Crystal; Symmetry; Functional; Result
orthorhombic CaScNi2Si4; Amm2, orthorhombic; r²SCAN; "imaginary dielectric function ε_2 (interband only) at 3 eV 13; imaginary dielectric function ε_2 (interband only) at 5 eV 9.1"
NiRh4Zn2Ge; P4/mmm; r²SCAN; "imaginary dielectric function ε_2 (interband only) at 0.5 eV 34; imaginary dielectric function ε_2 (interband only) at 0.75 eV 36; imaginary dielectric function ε_2 (interband only) at 1 eV 40; imaginary dielectric function ε_2 (interband only) at 1.25 eV 32; imaginary dielectric function ε_2 (interband only) at 1.5 eV 28; imaginary dielectric function ε_2 (interband only) at 2 eV 26"
orthorhombic LaPd6Pt6; Immm, orthorhombic; r²SCAN; "imaginary dielectric function ε_2 (interband only) at 0.5 eV 132; imaginary dielectric function ε_2 (interband only) at 0.75 eV 79; imaginary dielectric function ε_2 (interband only) at 1 eV 53; imaginary dielectric function ε_2 (interband only) at 1.25 eV 37; imaginary dielectric function ε_2 (interband only) at 1.5 eV 27; imaginary dielectric function ε_2 (interband only) at 2 eV 19"
tetragonal BaAu2AlGe; P4/nmm, tetragonal; r²SCAN; "imaginary dielectric function ε_2 (interband only) at 3 eV 11; imaginary dielectric function ε_2 (interband only) at 5 eV 6.3"
orthorhombic Y2Pt2Sn; Cmmm, orthorhombic; r²SCAN; "imaginary dielectric function ε_2 (interband only) at 3 eV 13; imaginary dielectric function ε_2 (interband only) at 5 eV 9.5"
tetragonal CaIrPdSi2; I-4m2, tetragonal; r²SCAN; "imaginary dielectric function ε_2 (interband only) at 0.5 eV 47; imaginary dielectric function ε_2 (interband only) at 0.75 eV 44; imaginary dielectric function ε_2 (interband only) at 1 eV 39; imaginary dielectric function ε_2 (interband only) at 1.25 eV 25; imaginary dielectric function ε_2 (interband only) at 1.5 eV 21; imaginary dielectric function ε_2 (interband only) at 2 eV 12"
Cu3Al; P4/mmm; r²SCAN; "imaginary dielectric function ε_2 (interband only) at 3 eV 10; imaginary dielectric function ε_2 (interband only) at 5 eV 7.1"
Sr2Rh4Ge3Sb; P-4m2; r²SCAN; "imaginary dielectric function ε_2 (interband only) at 0.5 eV 66; imaginary dielectric function ε_2 (interband only) at 0.75 eV 47; imaginary dielectric function ε_2 (interband only) at 1 eV 31; imaginary dielectric function ε_2 (interband only) at 1.25 eV 30; imaginary dielectric function ε_2 (interband only) at 1.5 eV 30; imaginary dielectric function ε_2 (interband only) at 2 eV 11"
tetragonal YNiZnGe2; I-4m2, tetragonal; r²SCAN; "imaginary dielectric function ε_2 (interband only) at 0.5 eV 1.9; imaginary dielectric function ε_2 (interband only) at 0.75 eV 25; imaginary dielectric function ε_2 (interband only) at 1 eV 48; imaginary dielectric function ε_2 (interband only) at 1.25 eV 29; imaginary dielectric function ε_2 (interband only) at 1.5 eV 28; imaginary dielectric function ε_2 (interband only) at 2 eV 15"
orthorhombic ZrGe3; Cmcm, orthorhombic; r²SCAN; "imaginary dielectric function ε_2 (interband only) at 0.5 eV 82; imaginary dielectric function ε_2 (interband only) at 0.75 eV 47; imaginary dielectric function ε_2 (interband only) at 1 eV 33; imaginary dielectric function ε_2 (interband only) at 1.25 eV 31; imaginary dielectric function ε_2 (interband only) at 1.5 eV 34; imaginary dielectric function ε_2 (interband only) at 2 eV 31"
hexagonal La2CuGe3; P-6m2, hexagonal; r²SCAN; "imaginary dielectric function ε_2 (interband only) at 0.5 eV 29; imaginary dielectric function ε_2 (interband only) at 0.75 eV 28; imaginary dielectric function ε_2 (interband only) at 1 eV 27; imaginary dielectric function ε_2 (interband only) at 1.25 eV 27; imaginary dielectric function ε_2 (interband only) at 1.5 eV 22; imaginary dielectric function ε_2 (interband only) at 2 eV 23"
tetragonal SrGaN; P4/nmm, tetragonal; r²SCAN; "imaginary dielectric function ε_2 (interband only) at 3 eV 5.0; imaginary dielectric function ε_2 (interband only) at 5 eV 7.2"
monoclinic YZnGa3; C2, monoclinic; r²SCAN; "imaginary dielectric function ε_2 (interband only) at 0.5 eV 81; imaginary dielectric function ε_2 (interband only) at 0.75 eV 56; imaginary dielectric function ε_2 (interband only) at 1 eV 41; imaginary dielectric function ε_2 (interband only) at 1.25 eV 38; imaginary dielectric function ε_2 (interband only) at 1.5 eV 37; imaginary dielectric function ε_2 (interband only) at 2 eV 28"
Ni4B3; C2/c; r²SCAN; "imaginary dielectric function ε_2 (interband only) at 3 eV 12; imaginary dielectric function ε_2 (interband only) at 5 eV 8.1"
orthorhombic TaRu6In5; Cmmm, orthorhombic; r²SCAN; "imaginary dielectric function ε_2 (interband only) at 3 eV 19; imaginary dielectric function ε_2 (interband only) at 5 eV 8.3"
orthorhombic CaPd3Al5; Cmcm, orthorhombic; r²SCAN; "imaginary dielectric function ε_2 (interband only) at 0.5 eV 82; imaginary dielectric function ε_2 (interband only) at 0.75 eV 56; imaginary dielectric function ε_2 (interband only) at 1 eV 38; imaginary dielectric function ε_2 (interband only) at 1.25 eV 30; imaginary dielectric function ε_2 (interband only) at 1.5 eV 22; imaginary dielectric function ε_2 (interband only) at 2 eV 11"